Simulation summary

Formula; System; Method; Remark; Result
Pca2₁ ZrO2 with 12.5% Sb on cation sites, compensated by vacancies on 3.12% of O sites; stress-free, one quasi-random Zr28Sb4O62 cell, uniform polarization reversal with oxygen crossing the cation planes, through Pbcm; DFT (LDA); not checked against measurements; "switching barrier 148.4 meV per formula unit; energy of the reversed state relative to the start, with the dopants left in place 24.4 meV per formula unit; spontaneous polarization (half the charge switched along c) 74.1 μC/cm²"
polar orthorhombic ZrO2 with Si substituting for 6.25% of the cations; (001) film at -1% biaxial strain, one quasi-random Zr30Si2O64 cell, uniform polarization reversal with oxygen crossing the cation planes, through Pbcm; HSE06 on r2SCAN+rVV10 geometries; not checked against measurements; switching barrier 193.8 meV per formula unit
polar orthorhombic (Pca21) Hf0.5Zr0.5O2 with Sn on 18.8% of the cation sites; stress-free, one quasi-random Hf13Zr13Sn6O64 cell, uniform polarization reversal with oxygen crossing the cation planes, through Pbcm; DFT (r2SCAN); not checked against measurements; "switching barrier 165.2 meV per formula unit; energy of the reversed state relative to the start, with the dopants left in place 2.5 meV per formula unit; spontaneous polarization (half the charge switched along c) 79.0 μC/cm²"
polar orthorhombic (Pca21) HfO2 with Lu on 12.5% of the cation sites and compensating vacancies on 3.12% of the O sites; stress-free, one quasi-random Hf28Lu4O62 cell, uniform polarization reversal with the polar and spacer layers swapping roles; HSE06 on r2SCAN+rVV10 geometries; not checked against measurements; switching barrier 47.8 meV per formula unit
Pca2₁ Hf0.5Zr0.5O2 with 3.12% Mg on cation sites, compensated by vacancies on 1.56% of O sites; (111) film at +1% biaxial strain, one quasi-random Zr16Hf15MgO63 cell, uniform polarization reversal through the tetragonal structure; DFT (PBEsol); "not checked against measurements; the tetragonal structure is distorted"; "switching barrier 40.5 meV per formula unit; energy of the reversed state relative to the start, with the dopants left in place 7.3 meV per formula unit; spontaneous polarization (half the charge switched along c) 47.9 μC/cm²"
wurtzite AlN doped with Zr (18.8% of cation sites), charge-compensated by cation vacancies (6.25% of cation sites); stress-free, one quasi-random Al36Zr9N48 cell, uniform polarization reversal through the layered hexagonal structure; r2SCAN+rVV10; not checked against measurements; "switching barrier 111.8 meV per formula unit; energy of the reversed state relative to the start, with the dopants left in place 6.4 meV per formula unit; spontaneous polarization (half the charge switched along c) 109.4 μC/cm²"
Pca2₁ HfO2 with 3.12% Mg on cation sites, compensated by vacancies on 1.56% of O sites; (111) film at +2% biaxial strain, one quasi-random Hf31MgO63 cell, uniform polarization reversal with oxygen crossing the cation planes, through Pbcm; r2SCAN+rVV10; not checked against measurements; "switching barrier 169.7 meV per formula unit; energy of the reversed state relative to the start, with the dopants left in place -1.7 meV per formula unit; spontaneous polarization (half the charge switched along c) 70.3 μC/cm²; spontaneous polarization (normal to the film) 40.0 μC/cm²"
Pca2₁ Hf0.5Zr0.5O2 with 3.12% Ca on cation sites, compensated by vacancies on 1.56% of O sites; (111) film at +3% biaxial strain, one quasi-random Zr16Hf15CaO63 cell, uniform polarization reversal with oxygen crossing the cation planes, through Pbcm; DFT (LDA); not checked against measurements; "switching barrier 162.7 meV per formula unit; energy of the reversed state relative to the start, with the dopants left in place -1.4 meV per formula unit; spontaneous polarization (half the charge switched along c) 72.3 μC/cm²"